Q: What does PBEsol+DMFT give for NbVCl6 [I4/mmm] (remark: not the ground state)?
A: The maximum long-time d-shell magnetic moment in the paramagnetic phase is 2.858 μB and the maximum short-time (τ = 0) d-shell moment is 2.983 μB.

Task: estimate the PBEsol+DMFT result for PtNi2Pb [I-4m2] (on the lattice of PtNi2Ga).
Answer: maximum long-time d-shell magnetic moment in the paramagnetic phase 0.108 μB, maximum short-time (τ = 0) d-shell moment 0.945 μB and quasiparticle mass renormalization 1.378

Q: What does PBEsol+DMFT give for V3Ru [Immm]?
A: The maximum long-time d-shell magnetic moment in the paramagnetic phase is 0.167 μB, the maximum short-time (τ = 0) d-shell moment is 1.867 μB and the quasiparticle mass renormalization is 1.249.

Q: What does PBEsol+DMFT give for Nb2S5 [C2/m]?
A: The maximum long-time d-shell magnetic moment in the paramagnetic phase is 0.073 μB, the maximum short-time (τ = 0) d-shell moment is 1.646 μB and the quasiparticle mass renormalization is 1.032.